ditungsten nitride (W$_2$N) in I4$_1$/amd, unsupported 0.39-nm-thick nanosheet with (001) faces, made, 6-atomic-layer slab, W-terminated on both sides, unrelaxed spacing of 0.14 Å to the subsurface N layer; DFT (r2SCAN); relaxed interlayer spacing (layers 1 and 2 from the top, negative as they have swapped): -0.301 Å; relaxed interlayer spacing (layers 2 and 3 from the top): 0.449 Å; relaxed interlayer spacing (layers 3 and 4 from the top): 1.528 Å
PtAl in P2$_1$3, unsupported 1.22-nm-thick nanosheet with (100) faces, made, film of 10 atomic layers, two mixed Al/Pt surfaces cut 0.92 Å above the underlying Al/Pt layer, top surface covered with an ordered nitrogen adlayer of 4.2 atoms nm⁻²; DFT (r2SCAN) (remark: the adsorbed layer is unstable against desorbing as molecules); relaxed interlayer spacing (layers 1 and 2 from the top): 0.809 Å; relaxed interlayer spacing (layers 2 and 3 from the top): 1.598 Å; relaxed interlayer spacing (layers 3 and 4 from the top): 0.868 Å
osmium monosilicide (OsSi) in Pm$\bar{3}$m, unsupported 0.44-nm-thick nanosheet with (100) faces, made, 3 atomic planes, top and bottom surfaces terminated by silicon; DFT (r2SCAN); relaxed interlayer spacing (layers 1 and 2 from the top): 1.452 Å; relaxed interlayer spacing (layers 2 and 3 from the top): 1.452 Å
niobium monoarsenide (NbAs) in I4$_1$md, unsupported 0.69-nm-thick nanosheet with (100) faces, made, slab of 4 atomic layers, ordered N adlayer (2.4 atoms/nm²) on the top surface; DFT (r2SCAN) (remark: magnetic here, unlike the bulk, perhaps spuriously); relaxed interlayer spacing (layers 1 and 2 from the top): 1.706 Å; relaxed interlayer spacing (layers 2 and 3 from the top): 1.811 Å; relaxed interlayer spacing (layers 3 and 4 from the top): 1.634 Å
Os2Al3 in I4/mmm, free-standing 0.67 nm thick (101) film, 11 atomic layers, both faces Al-terminated and cut 0.59 Å above the next Al layer; DFT (r2SCAN); relaxed interlayer spacing (layers 1 and 2 from the top): 0.320 Å; relaxed interlayer spacing (layers 2 and 3 from the top): 0.648 Å; relaxed interlayer spacing (layers 3 and 4 from the top): 0.428 Å
Cu$_2$Al$_3$ in P$\bar{3}$m1, unsupported 1.84-nm-thick nanosheet with (10$\bar{1}$0) faces, made, 16 atomic planes, top and bottom surfaces terminated by aluminum; DFT (r2SCAN); relaxed interlayer spacing (layers 1 and 2 from the top): 1.183 Å; relaxed interlayer spacing (layers 2 and 3 from the top): 1.215 Å; relaxed interlayer spacing (layers 3 and 4 from the top): 1.209 Å
TiSi2 in Fddd, free-standing 0.87 nm thick (111) film, with a the shortest axis and c the longest, 14 atomic layers, both faces Si-terminated and cut 0.28 Å above the next Si layer, with 4.4 F atoms/nm² adsorbed in an ordered layer on the top face; DFT (r2SCAN); relaxed interlayer spacing (layers 1 and 2 from the top): 0.244 Å; relaxed interlayer spacing (layers 2 and 3 from the top): 1.227 Å; relaxed interlayer spacing (layers 3 and 4 from the top): 0.252 Å
tantalum(III) nitride (TaN) in P$\bar{6}$m2, unsupported 1.3-nm-thick nanosheet with (0001) faces, made, 9 atomic layers, Ta-terminated on both sides, ordered N adlayer of 6.7 atoms/nm² on the top surface; DFT (r2SCAN); relaxed interlayer spacing (layers 1 and 2 from the top): 1.526 Å; relaxed interlayer spacing (layers 2 and 3 from the top): 1.408 Å; relaxed interlayer spacing (layers 3 and 4 from the top): 1.452 Å